Ca4P2BrCl (I-4); MACE-MPA-0 (machine-learned potential); elastic stiffness coefficient c44: 10.02 GPa; Hill-averaged Poisson ratio: 0.337; aggregate compressional wave velocity VP: 4.200 km s⁻¹; aggregate shear-wave velocity VS: 2.084 km s⁻¹; Debye temperature derived from elastic moduli: 211.8 K
K2PbBr6 (I4/m); PET-OMat-S+D3(BJ) (machine-learned potential); elastic stiffness coefficient c44: 7.10 GPa; Hill-averaged Poisson ratio: 0.334; aggregate compressional wave velocity VP: 2.288 km s⁻¹; aggregate shear-wave velocity VS: 1.142 km s⁻¹; Debye temperature derived from elastic moduli: 118.7 K
Ti3NbRu3Co (P4mm); MACE-MPA-0 (machine-learned potential); elastic stiffness coefficient c44: 56.72 GPa; Hill-averaged Poisson ratio: 0.354; aggregate compressional wave velocity VP: 5.980 km s⁻¹; aggregate shear-wave velocity VS: 2.841 km s⁻¹; Debye temperature derived from elastic moduli: 388.9 K
Ni5PbAs (P4/mmm); PET-OMat-S (machine-learned potential); elastic stiffness coefficient c44: 54.74 GPa; Hill-averaged Poisson ratio: 0.353; aggregate compressional wave velocity VP: 4.576 km s⁻¹; aggregate shear-wave velocity VS: 2.183 km s⁻¹; Debye temperature derived from elastic moduli: 306.3 K
Ba2PdTe (R-3m); MACE-MPA-0 (machine-learned potential); elastic stiffness coefficient c44: 16.59 GPa; Hill-averaged Poisson ratio: 0.265; aggregate compressional wave velocity VP: 3.007 km s⁻¹; aggregate shear-wave velocity VS: 1.700 km s⁻¹; Debye temperature derived from elastic moduli: 164.6 K
RbNa2Au3BiAs (R3m); SevenNet-0 (machine-learned potential) (remark: doubtful: it relaxed to a cell whose proportions differ from the given one's by over 8%); elastic stiffness coefficient c44: 7.48 GPa; Hill-averaged Poisson ratio: 0.327; aggregate compressional wave velocity VP: 1.850 km s⁻¹; aggregate shear-wave velocity VS: 0.938 km s⁻¹; Debye temperature derived from elastic moduli: 102.9 K
FeZnSn2O6 (R3); PET-OMat-S (machine-learned potential); elastic stiffness coefficient c44: 25.19 GPa; Hill-averaged Poisson ratio: 0.369; aggregate compressional wave velocity VP: 5.551 km s⁻¹; aggregate shear-wave velocity VS: 2.530 km s⁻¹; Debye temperature derived from elastic moduli: 370.2 K
Mg2NiLi (Fm-3m); r2SCAN; elastic stiffness coefficient c44: 45.16 GPa; Hill-averaged Poisson ratio: 0.257; aggregate compressional wave velocity VP: 5.804 km s⁻¹; aggregate shear-wave velocity VS: 3.320 km s⁻¹; Debye temperature derived from elastic moduli: 438.4 K